Calculated properties

Calculations on the (11-20) surface of Cd3HgSeTe3 (space group R3m) (9.1 Å film) with GGA-PBE yield an ionization potential (IP) of 5.19 eV. With PET-OMAD-S+D3(BJ) (machine-learned potential), we obtain for 1T-HfS2 (space group P-3m1) an average volume per atom of 20.3 Å^3/atom. Calculations on Ge2 Pt1 Zr1 (space group Pmn2_1) with GGA-PBE yield an average volume per atom of 18.1 Å^3/atom. Calculations on a neutral native N interstitial in rock-salt zirconium nitride (space group Fm-3m) (32-atom cell, Zr-rich growth conditions) with GGA-PBEsol yield an E_form of 6.96 eV. With optB86b-vdW, we obtain for the Li1 Ta1 Zr1(10-10) surface (space group P6_3/mmc) (slab thickness = 16.5 Å) a computed VBM–CBM gap of 0.00 eV. Calculations on the wurtzite magnesium selenide(11-20) surface (slab thickness = 6.3 Å) with r²SCAN yield an E_surf of 0.53 J/m2. With WC, we obtain for AgAuS (space group Cmcm) (remark: doubtful: it includes the strain energy of another functional's geometry) a formation energy per atom of 0.10 eV atom⁻¹. Calculations on the (100) surface of stishovite (SiO2) (space group P42/mnm) (10.6 Å film) with GGA-PBEsol yield an ionization potential (IP) of 8.57 eV. In experiments on SiO2 (amorphous), the ionisation energy is 9.4 eV. Calculations on substitutional vanadium on the Mo site in ordered Mo0.5W0.5O3 (space group P4mm) (substitution level 1/4) with LAK (remark: doubtful) yield a cell spin magnetic moment of 0.111 μ_B and a highest spin moment of any atom of 0.009 μ_B. With LDA, we obtain for the Ge5 Si1(010) surface (space group Imm2) (6.0 Å slab, dangling bonds saturated with H) an ionization potential (IP) of 4.77 eV. With GGA-PBEsol, we obtain for substitutional In on the Sn site (site 1 of 2) in Ge1 N4 Si1 Sn1 (space group Pm) (substitution level 1/4) a computed maximum gap around the Fermi energy of 1.603 eV and a computed electronic gap between occupied and empty levels of 0.000 eV. Calculations on Cd1 I4 Rb2 (space group I4/mmm) with PET-MAD-S 1.6 (machine-learned potential) yield an average volume per atom of 45.9 Å^3/atom. With GGA-PBEsol, we obtain for substitutional Pb on the Na site in F2 I1 Na1 O2 (space group Cmcm) (substitution level 1/4) (remark: doubtful) a cell spin magnetic moment of 0.334 μ_B and a highest spin moment of any atom of 0.070 μ_B. Calculations on the (110) surface of zinc-blende GaSb (space group F-43m) (6.6 Å film) with PW91 yield an ionization potential (IP) of 4.51 eV. Experiment gives the (110) surface of GaSb (F-43m) an ionisation energy of 4.76 eV (single crystal, (110) face, photoelectric threshold). Calculations on ordered Mo0.5W0.5CrSi4 (space group P-1) with r2SCAN+rVV10 yield a density of states within about 0.4 eV of the Fermi energy of 0.112 states/eV per atom and a ΔH_mix relative to WCrSi4 (C2/m) and MoCrSi4 (C2/m) of -0.309 meV/atom. With PET-OMat-S (machine-learned potential), we obtain for Al1 As3 Ga2 (space group Imm2) a formation energy per atom of -0.38 eV atom⁻¹.